{"compound": "gaseous NbOF⁺", "system": "doublet, cation of: fluorooxoniobium", "method": "ωB97X-D3(BJ)", "d(Nb–O) [Å]": 1.642, "d(Nb–F) [Å]": 1.848, "F–Nb–O valence angle [deg]": 115}
{"compound": "gaseous NbO⁺", "system": "triplet, cation of: niobium monoxide", "method": "ωB97X-D3(BJ)", "d(Nb–O) [Å]": 1.636}
{"compound": "gaseous Nb(OEt)", "system": "name: ethoxoniobium", "method": "ωB97X-D3(BJ)", "d(Nb–O) [Å]": 1.895}
{"compound": "second intermediate in the aqueous cleavage of the Nb-O bond of NbO(OH)2-ONbO(OH)2 (a cluster model of Nb2O5) by H2O2 (keeping its O-O bond)", "system": "3 further explicit waters, etchant at 1 mol/L, a path on which the metal first binds the new group; at this point: with the bond whole and a new group other than water on the metal", "method": "B3LYP-D4/C-PCM", "Nb–O_LG distance (LG: leaving group) [Å]": 2.072}
{"compound": "gaseous NbOF2⁻", "system": "singlet, anion of: difluorooxoniobium", "method": "ωB97X-D3(BJ)", "d(Nb–O) [Å]": 1.718, "Nb–F distance (center to ligand) [Å]": 1.933, "angle subtended at Nb by two F atoms [deg]": 129, "F–Nb–O valence angle [deg]": 116}
{"compound": "gaseous Nb(OH)⁺", "system": "quartet, cation of: hydroxoniobium", "method": "ωB97X-D3(BJ)", "d(Nb–O) [Å]": 1.787}
{"compound": "gaseous Nb(OMe)2", "system": "name: dimethoxoniobium", "method": "ωB97X-D3(BJ)", "Nb–O distance (center to ligand) [Å]": 1.890, "angle subtended at Nb by two O atoms [deg]": 180}
{"compound": "gaseous NbOCl3", "system": "name: trichlorooxoniobium", "method": "ωB97X-D3(BJ)", "d(Nb–O) [Å]": 1.669, "Nb–Cl distance (center to ligand) [Å]": 2.271, "angle subtended at Nb by two Cl atoms [deg]": 111, "Cl–Nb–O valence angle [deg]": 108}
{"compound": "gaseous NbOF3", "system": "name: trifluorooxoniobium", "method": "ωB97X-D3(BJ)", "d(Nb–O) [Å]": 1.676, "Nb–F distance (center to ligand) [Å]": 1.862, "angle subtended at Nb by two F atoms [deg]": 111, "F–Nb–O valence angle [deg]": 108}
{"compound": "the second transition state in the aqueous cleavage of the Nb-O bond of NbO(OH)2-ONbO(OH)2 (a cluster model of Nb2O5) by HF with H3O⁺", "system": "3 further explicit waters, etchant at 1 mol/L, its parts already together, a path on which the metal first binds the new group; at this point: Nb-O breaks", "method": "B3LYP-D4/C-PCM", "Nb–O_LG distance (LG: leaving group) [Å]": 3.300, "abs(ν_imag) [cm⁻¹]": 68}